First-principles data

[DD-RSH-CAM] cubic zinc telluride (F4̄3m), iron replacing zinc (FeZn): nearest-neighbour distance dNN of Fe (neighbour: Te), charge 0 = 2.69 Å, distance of the Fe atom from the lattice site, charge 0 = 0.04 Å